DFT results

Task: estimate the ωB97M-V//ωB97X-D3(BJ) result for dissociative ionization of gas-phase OsO2F by electron impact to give OsOF⁺ + O + 2e⁻ (remark: not checked against measurements; a ground state's spin is unsure; spin-contaminated).
Answer: 0 K thermochemical limit for the reaction 15.40 eV

Q: What does HSE06 + Boltzmann transport with a constant mean free path give for the Sc-Pd compound Sc2Pd (space group Fd-3m, #227) (geometry optimized at the r²SCAN level) (remark: the same calculation in r2SCAN missed its lab check; it has a gap, or nearly one, in some functional, so may be no metal)?
A: The low-field Hall coefficient R0 at T = 295 K is 1.60 ×10⁻¹⁰ m³/C.

Q: What does r2SCAN give for Al on La's site in Al2La (space group Fd-3m)?
A: The Ω_rel (supercell size: 96 sites) is -7.5 Å³ and the Bader charge of the Al antisite atom is -0.19 e.

Q: What does r2SCAN give for an O atom (bonded to 1 In, 1 Ga and 2 Zn; 3.76 Å from the defect) at interstitial H (charge -1; as a hydroxyl; nearest metals Zn at 2.4 Å, Zn at 2.6 Å, In at 2.7 Å, In at 2.7 Å and Zn at 2.8 Å) in amorphous InGaZnO_x (In/Ga/Zn molar ratio 2/1/3) (remark: such values missed their lab check; a learned potential made the glass; it may ionize in a larger cell; metals trap two of the electrons, and in HSE06 such forms are almost never as stable as charge +1; includes a lasting rearrangement of the glass)?
A: The ¹⁷O QCC (C_Q) is -2.48 MHz and the ηQ is 0.83.

Q: What does rev-vdW-DF2 give for a parallel bilayer of MgCl2 on H-MoTe2 in AbA BcA stacking (stacking notation starts at the bottom, capitals mark anions, common in-plane lattice imposed on the layers) (remark: not checked against measurements; sensitive to the choice of valence shells)?
A: The interlayer separation measured between the facing planes of atoms is 3.404 angstrom.

Q: What does rev-vdW-DF2 give for the elementary step SiH2N(CH3)2* → SiHN(CH3)2* + H* at the Ni/Si-terminated (111) surface of NiSi (remark: the surface itself rearranges)?
A: The Si-H bond length in the transition state (breaking bond) is 2.11 angstrom, the modulus of the imaginary harmonic frequency of the transition structure on a rigid slab is 435 cm⁻¹, the net adsorbate charge at the transition state from Bader analysis is -0.21 e and the zero-point energy contribution to the forward activation barrier is -0.07 eV.

Q: What does r2SCAN+rVV10 give for polar orthorhombic (Pca21) Hf0.5Zr0.5O2 with Si on 6.25% of the cation sites (ε_biax = -2%, (111) film, one Hf15Zr15Si2O64 SQS, monodomain, axes: 1 long, 3 along P (P = 0 in fluorite)) (remark: not checked against measurements)?
A: The elastic stiffness constant C11 is 339 GPa, the elastic stiffness constant C22 is 401 GPa, the elastic stiffness constant C33 is 392 GPa, the elastic stiffness constant C23 is 146 GPa, the elastic stiffness constant C13 is 113 GPa and the elastic stiffness constant C12 is 148 GPa.

Q: What does r2SCAN give for an O atom (bonded to 4 In; 3.79 Å from the defect) at an O vacancy holding one H (charge +1; as H on metal; the missing O was bonded to 3 In and 1 Ga; nearest metals In at 2.1 Å, In at 2.4 Å, In at 2.5 Å, Ga at 3.2 Å and Ga at 3.4 Å) in a-In-Ga-O (cation ratio In:Ga = 3:1) (remark: such values missed their lab check; a learned potential made the glass; includes a lasting rearrangement of the glass)?
A: The ¹⁷O QCC (C_Q) is -2.65 MHz and the ηQ is 0.78.

Q: What does HSE06 (relaxed in HSE06) + transition-state theory with r2SCAN prefactors give for oxygen vacancy in 2:3:1 amorphous In-Ga-Zn oxide (In:Ga:Zn cation ratio) (number of atoms: 174, sample index: 7) (remark: a learned potential made the glass; not checked against measurements; a lower path may be missing)?
A: The log10 of the defect diffusivity in cm²/s, charge +2, 100 °C is -24.0, the log10 of the defect diffusivity in cm²/s, charge +2, 200 °C is -19.0, the log10 of the defect diffusivity in cm²/s, charge +2, 300 °C is -15.8 and the log10 of the defect diffusivity in cm²/s, charge +2, 400 °C is -13.5.

Q: What does scalar-relativistic MP2 give for the Ne + Br system (two neutral atoms in free space) (lowest-energy state found, zero impact parameter, as a function of c.m. collision energy) (remark: not checked against measurements)?
A: The r_min at 1000 eV is 0.4455 angstrom and the r_min at 3000 eV is 0.2922 angstrom.

Task: estimate the ωB97M-V//ωB97X-D3(BJ) result for gaseous InCl(NH2) (name: amidochloroindium).
Answer: In(5s) character of the attached electron's orbital at the anion's equilibrium geometry 45 %, In(5p) character of the attached electron's orbital at the anion's equilibrium geometry 19 %, N(2p) character of the attached electron's orbital at the anion's equilibrium geometry 15 %, Cl(3p) character of the attached electron's orbital at the anion's equilibrium geometry 12 %, excess-electron orbital weight outside the occupied free-atom shells (relaxed anion) 4 % and r.m.s. radius of the attached electron's orbital in the geometry-optimised anion 2.1 angstrom

Task: estimate the r2SCAN-D4//ωB97X-D3(BJ) result for the gas-phase abstraction Cu(iPr-amd) + CH3 → Cu(CH3CH(CH3)NC(CH3)NC(CH3)CH3) + CH4 (iPr-amd: N,N'-diisopropylacetamidinate) (remark: the same calculation in ωB97M-V missed its lab check on activation energies).
Answer: 298 K activation enthalpy for the doublet channel measured from the separated-reactant asymptote -83.7 kJ/mol